| Crystal | Symmetry | Theory | Remark | Magnetization M [μB/atom] |
|---|---|---|---|---|
| Li3Y4AgSe2S6 | C2/m | r2SCAN | - | 0.00 |
| Ca5Y2O8 | Immm | r2SCAN | - | 0.00 |
| Ca2AgSi3 | Fmmm | r2SCAN | - | 0.00 |
| Hf2CCl2 | R-3m | rev-vdW-DF2 | - | 0.00 |
| rhombohedral GaF3 | - | optB86b-vdW | - | 0.00 |
| Ti3B2O | Cmmm | r2SCAN | the magnetic order is undecided | 0.00 |
| Ti7O9 | C2/m | r2SCAN+U | - | 0.00 |
| Ba4Nb3F23 | Cc | r2SCAN | - | 0.00 |
| PdAl4F15 | P-1 | r2SCAN | the magnetic order is undecided | 0.05 |
| LiMgCdGaO4 | P2/m | r2SCAN | - | 0.00 |
| Cs2Sb2TeSe3 | P-1 | r2SCAN+rVV10 | - | 0.00 |
| Au2Sn3 | P63/mmc | r2SCAN | - | 0.00 |
| Zr4TeSe7 | P3m1 | r2SCAN+rVV10 | - | 0.00 |
| β-TiIr | Pm-3m | r2SCAN | - | 0.35 |
| BeGeAs2 | Pna21 | r2SCAN+rVV10 | - | 0.00 |
| Ba3(O2)7 | Amm2 | r2SCAN+rVV10 | - | 0.47 |
| La2Mg36O39 | P-4m2 | r2SCAN+U | - | 0.00 |
| CuZr8N8S5 | R3m | r2SCAN | - | 0.00 |
| KGa3F8 | P4/nmm | r2SCAN+rVV10 | - | 0.00 |
| Sc3CO2 | C2/c | r2SCAN | - | 0.00 |
| LiW8Si16N32 | Cm | r2SCAN | - | 0.00 |
| La4NiAg | F-43m | r2SCAN | - | 0.00 |
| Mo3Cr23Fe2Zn2 | Amm2 | PBEsol | the magnetic order is undecided | 0.12 |
| Ni2AlSi3 | P-3m1 | r2SCAN | - | 0.00 |